Cs2SbIBr6 [#225] was studied in HSEsol, where its atomic volume equals 40.6 Å3/atom.
Within DFT-r2SCAN, SrAlSn [P63/mmc] is found to have a mass density of 4.48 g/cm^3, a formation energy with respect to competing phases of 1 meV atom⁻¹, an E$_{coh}$ per atom of 3.41 eV per atom and an electronic density of states at the Fermi level N(E$_F$) of 0.16 per eV per atom.